Calculated properties

crystal; space group; case; functional; mean density of states in a window of roughly ±0.4 eV centred on E_F [states/eV per atom]
tetragonal Mo3Ta2; #123; Nb_Mo center (site 2 of 4), 8.33% Nb doping; HISS; 0.575
tetragonal Ni3CuY2Ge4; #115; -; PBEsol; 0.454
monoclinic ordered Ta1.25Nb0.75C; #8; neutral V_Ta center (site 2 of 5), 36-atom simulation cell; HISS; 0.246
Co2Si-type SnPd2; -; Ga_Sn center, site fraction 1/8; HSE06; 0.255
hexagonal SnGaMg14; #187; neutral Sn_Mg center (next to 1 Ga, 10 Mg and 1 Sn), 32-atom simulation cell; r²SCAN; 0.385
monoclinic Al3PtRu4Ti2; #8; Ga_Al center (next to 3 Al, 8 Ru and 3 Ti), site fraction 1/9; r²SCAN; 0.338
Ni3Zn4; P63/m; Al substituting for Zn (next to 9 Ni and 3 Zn), 1 in 16; HSE06; 0.306
tetragonal Cu2TiZrSi4; #99; neutral Cu_Zr center, 32-atom simulation cell; LDA; 0.372
triclinic Sn3Si4C3; #1; neutral V_C center (site 3 of 3), 30-atom simulation cell; r²SCAN+D3(BJ)-ATM; 0.237
tetragonal Cu4Sr2GeP3; #115; neutral V_Sr center, 40-atom simulation cell; HSE06; 0.277
HfNi4Si2; P42/mnm; neutral Ni-on-Si antisite, 28-atom cell; AM05; 0.766
CoNiGe4; Fmmm; Si substituting for Ge, 1 in 16; LDA; 0.390